{"formula": "TaN(001)–amorphous HfO2–TaN(001) junction", "case": "mean line of the regular Ta atoms inside the electrode in a stack", "xc": "LAK ΔSCF on r2SCAN geometries", "remark": "one small model of the interface", "Ta 4f BE shift vs. TaF5(g) (solid from EF, gas from E_vac) [eV]": -11.66}